DFT results

HISS run on H-decorated V_O near the interface between the (100) face of orthorhombic HfO₂ and amorphous SiO₂, 0.7 Å from interface 1, on the orthorhombic HfO₂ side (remark: one site in one model; shallow levels aren't counted; the passivant doesn't stay bonded at the defect; the defect moves or rebonds away from this site; its depth differs with its charge) finished: stable charge state with the Fermi level at the VBM of orthorhombic HfO₂ = 3 e, most stable charge state for EF at the conduction band minimum of orthorhombic HfO₂ = -1 e